First-principles data

compound	symmetry	system	functional	remark	ΔE$_{f}$ [eV]
Ca5P3H	P63/mcm	neutral Ar interstitial, 36-atom cell, from the pure elements	DFT-PBEsol	-	3.7
MnCoGe	P31m, trigonal	neutral V$_{Co}$, 27-atom simulation cell, with respect to the elemental phases	vdW-DF2	doubtful: it includes the strain energy of another functional's geometry	-0.7
MgPd$_{3}$In$_{3}$	R$\bar{3}$m, rhombohedral	neutral Mg$_{In}$, 28-atom simulation cell, with respect to the elemental phases	DFT-PBEsol	-	-0.4
ordered GaTe$_{0.5}$S$_{0.5}$	Cm, monoclinic	neutral V$_{Ga}$ (site 1 of 6), 36-atom simulation cell, with respect to the elemental phases	r²SCAN+D3(BJ)	-	2.6
MgHfRhGa	F-43m	neutral H interstitial, 32-atom cell, from the pure elements	DFT-r2SCAN	-	0.0
B$_{2}$S$_{2}$O$_{9}$	-	neutral V$_{B}$ in a sheet, 52-atom simulation cell, with respect to the elemental phases	DFT-HSE06	doubtful: it includes the strain energy of another functional's geometry	11.7
Au$_{3}$Ag$_{5}$In$_{4}$	P3m1, trigonal	neutral V$_{Ag}$ (next to 9 Ag and 3 In), 48-atom simulation cell, with respect to the elemental phases	DFT-HSE06	doubtful: it includes the strain energy of another functional's geometry	0.6
RuPt$_{4}$NiGe$_{4}$	Amm2, orthorhombic	neutral C$_{i}$, 30-atom simulation cell, with respect to the elemental phases	DFT-r2SCAN	-	1.7
CoTeI	-	neutral Te$_{I}$ in a sheet, 36-atom simulation cell, with respect to the elemental phases	r²SCAN+rVV10	doubtful: it includes the strain energy of another functional's geometry	0.9
Zn$_{3}$Se$_{2}$Te	C222, orthorhombic	neutral H$_{i}$, 24-atom simulation cell, with respect to the elemental phases	PET-OMat-S (machine-learned potential)	-	1.7
ordered LaAu$_{2}$In$_{0.5}$Ga$_{1.5}$	P$\bar{4}$m2, tetragonal	neutral V$_{Au}$ (site 3 of 3), 30-atom simulation cell, with respect to the elemental phases	DFT-PBEsol	-	1.4
PbSe	P-3m1	neutral Se vacancy, 36-atom cell, Pb-rich	PET-OMat-S (machine-learned potential)	-	0.8
LaCoZn	P31m, trigonal	neutral Ar$_{i}$, 27-atom simulation cell, with respect to the elemental phases	DFT-r2SCAN	-	2.7
BaMnPtO$_{6}$	P312, trigonal	neutral V$_{Ba}$, 54-atom simulation cell, with respect to the elemental phases	DFT-r2SCAN	-	10.3
Ru$_{2}$CuO$_{6}$	P4$_{2}$/mnm, tetragonal	neutral Cu$_{Ru}$, 36-atom simulation cell, with respect to the elemental phases	DFT-HSE06	doubtful: it includes the strain energy of another functional's geometry	3.5
W$_{2}$RuB$_{2}$	P4/mbm, tetragonal	neutral V$_{B}$, 30-atom simulation cell, with respect to the elemental phases	DFT-r2SCAN	-	2.3
K$_{2}$Y$_{4}$Cu$_{4}$Se$_{9}$	C2/m, monoclinic	neutral V$_{Se}$ (site 2 of 5), 38-atom simulation cell, with respect to the elemental phases	DFT-HSE06	doubtful: it includes the strain energy of another functional's geometry	3.7
La$_{2}$Rh$_{3}$GaSi$_{4}$	P$\bar{4}$m2, tetragonal	neutral V$_{Rh}$ (4-fold site), 30-atom simulation cell, with respect to the elemental phases	DFT-r2SCAN	-	1.5
Co2NiCuAl4	Amm2	neutral Cu vacancy, 32-atom cell, from the pure elements	DFT-HSE06	doubtful: it includes the strain energy of another functional's geometry	0.0
Nb$_{3}$N$_{2}$	R$\bar{3}$c, rhombohedral	neutral H$_{i}$, Nb-rich limit, 40-atom supercell	PET-OMat-S (machine-learned potential)	-	0.0
Hf4Zr3N7	C2/m	neutral Zr-on-Hf antisite (site 2 of 2), 42-atom cell, from the pure elements	DFT-r2SCAN	-	-0.1
YCu$_{2}$Bi$_{2}$Te$_{2}$O$_{4}$	I4/mmm, tetragonal	neutral V$_{Bi}$, 33-atom simulation cell, with respect to the elemental phases	r²SCAN+rVV10	doubtful: it includes the strain energy of another functional's geometry	5.1
Sr$_{2}$Au$_{4}$AlSn$_{3}$	P$\bar{4}$m2, tetragonal	neutral V$_{Au}$ (site 2 of 3), 30-atom simulation cell, with respect to the elemental phases	BEEF-vdW	doubtful: it includes the strain energy of another functional's geometry	0.6
TiMo$_{3}$	Cmmm, orthorhombic	neutral V$_{Mo}$ (next to 6 Mo and 2 Ti), Mo-rich limit, 36-atom supercell	r²SCAN+rVV10	-	3.7
Pb$_{5}$SnS$_{3}$Se$_{3}$	Pm, monoclinic	neutral Sn$_{Pb}$ (site 2 of 5), 24-atom simulation cell, with respect to the elemental phases	DFT-r2SCAN	-	0.5
ordered Ag$_{3}$Ga$_{0.5}$Al$_{0.5}$	P4/mmm, tetragonal	neutral O$_{i}$, 32-atom simulation cell, with respect to the elemental phases	DFT-r2SCAN	doubtful	-1.6
CdZn$_{5}$O$_{6}$	P31m, trigonal	neutral V$_{O}$ (site 3 of 3), 36-atom simulation cell, with respect to the elemental phases	DFT-PBEsol	-	3.5
CsAg$_{3}$F$_{6}$	P1, triclinic	neutral V$_{F}$ (site 5 of 6), 30-atom simulation cell, with respect to the elemental phases	DFT-PBEsol	-	2.1
YSc4InN6	P3m1	neutral N vacancy (site 3 of 6), 36-atom cell, from the pure elements	DFT-HSE06	doubtful: it includes the strain energy of another functional's geometry	3.9
MgCd2Zn3S6	Cm	neutral Zn vacancy (site 1 of 3), 36-atom cell, from the pure elements	r²SCAN+rVV10	doubtful: it includes the strain energy of another functional's geometry	4.8
V$_{3}$Ru	Fm$\bar{3}$m, cubic	neutral Va$_{V}$ (next to 8 V), Ru-rich limit, 32-atom supercell	r²SCAN+SOC	-	2.0
NiCu$_{3}$	C2/m, monoclinic	neutral V$_{Cu}$ (site 2 of 3), Ni-rich limit, 32-atom supercell	DFT-PBEsol	-	1.5